First-principles data

Formula	Space group	Case	Method	Remark	Result	expt.
rhombohedral LaScFe2O6	R3	neutral Sc_{Fe} defect (site 1 of 2), 40-atom supercell, referenced to the pure elements	hybrid DFT (HSE06)	doubtful: it includes the strain energy of another functional's geometry	formation energy -5.1 eV	-
Ba3FeSn2O9	P-3m1	-	DFT (r2SCAN)	-	formation enthalpy -2.3 eV/atom	-
orthorhombic CV2	-	(110)-oriented surface, 10.6 Å thick film	hybrid DFT (HSE06)	-	computed band gap 0.0 eV	bulk VC0.5 (alloy, orthorhombic, Pbcn): band gap = 0 eV (a metal, no gap)
trigonal NiCuAl4	P-3m1	-	MS0	doubtful: it includes the strain energy of another functional's geometry	formation enthalpy -0.2 eV/atom	-
CaCu2O3	Pmmn	Sr substituting for Ca, 1 in 8	DFT-PBEsol	-	electronic density of states near the Fermi level (within about 0.4 eV) 0.275 states/eV per atom	-
cubic Mg2Sc6N	Fm-3m	neutral Sc_{i} defect, supercell of 36 atoms	DFT (LDA)	-	electronic density of states near the Fermi level (within about 0.4 eV) 1.156 states/eV per atom	-
monoclinic W2SeTe3	P2/m	freestanding sheet, 1-layer	DFT (LDA)	doubtful: it includes the strain energy of another functional's geometry	formation enthalpy -0.2 eV/atom	-
monoclinic Ba2CN2Br2	C2/m	neutral Va_{Ba} defect, supercell of 28 atoms	DFT (r2SCAN)	-	mean outward displacement of first-shell atoms from the defect site 0.451 Å; greatest distance moved by any host atom 0.463 Å	-